Calculated properties

ordered Ta0.5Nb0.5P (space group Pmm2, no. 25)
functional: DFT-r2SCAN
remark: without LO-TO splitting
highest-frequency Γ mode without LO–TO splitting: 403 cm⁻¹

Ti2ZnN MAX phase, +2.4% uniaxial deformation along [1-100], cell otherwise fixed
functional: MACE-MPA-0 (machine-learned potential)
remark: without LO-TO splitting
highest-frequency Γ mode without LO–TO splitting: 481 cm⁻¹

CdLu3N (space group Pm-3m, no. 221)
functional: DFT-r2SCAN
remark: without LO-TO splitting
highest-frequency Γ mode without LO–TO splitting: 378 cm⁻¹

Mg3La3Zn2Al (space group P-62m, no. 189)
functional: HSEsol
remark: without LO-TO splitting
highest-frequency Γ mode without LO–TO splitting: 273 cm⁻¹